DFT results

| compound | symmetry | system | functional | remark | result |
|---|---|---|---|---|---|
| AlRu3Nb2(101) slab | P4/mmm | 11.7 Å film | BEEF-vdW | doubtful: it includes the strain energy of another functional's geometry | surface energy 2.8 J/m² |
| Ga2LiSc2 | P4/mbm | - | WC | - | density of states within about 0.4 eV of the Fermi level 0.752 states/eV per atom |
| Mn2Ti3O8 | C2/m | - | MACE-MPA-0 (machine-learned potential) | not the ground state | shear modulus (Hill average) 44.91 GPa; Young's modulus (Hill average) 122.5 GPa; highest zone-centre vibration of the computed cell 633.9 cm⁻¹; Poisson's ratio (Hill average) 0.363; longitudinal speed of sound in a polycrystal 7.102 km/s; transverse speed of sound in a polycrystal 3.290 km/s |
| Ni4Co2FeMn | P4mm | - | r2SCAN+rVV10 | - | density of states within about 0.4 eV of the Fermi level 0.715 states/eV per atom; spin polarisation near the Fermi level -54.47 %; largest spin moment on one atom 3.560 μB |